Computed values

Pd₈Pt₂NbTa in C2/m, monoclinic, +3% uniaxial strain along [100] by DFT-PBEsol => lowest zone-center optical phonon frequency (negative if imaginary) 61.75 1/cm
PbCl₄ in C2/c, monoclinic, at 3 GPa by PET-MAD-S 1.6+D3(BJ) (machine-learned potential) => lowest zone-center optical phonon frequency (negative if imaginary) 36.80 1/cm
3R-GaAgO₂, +2% uniaxial strain along [11-20] by PET-OMAD-S (machine-learned potential) => lowest zone-center optical phonon frequency (negative if imaginary) 79.92 1/cm
IrAgCu2 in P4/mmm by HISS => lowest zone-center optical phonon frequency (negative if imaginary) 81.96 1/cm